{"compound": "Hf2OsIn", "space_group": "P4/mmm", "method": "LDA", "volume [Å³/atom]": 18.6}
{"compound": "MgInSnPb", "space_group": "P4mm", "method": "BLYP", "volume [Å³/atom]": 30.3}